Calculated properties

crystal & space group & method & remark & frequency of the highest phonon mode [cm^-1] \\
\hline
Ag6SiO4(SeO4) & I4_1/amd & r²SCAN & may be too low, without LO-TO splitting & 893 \\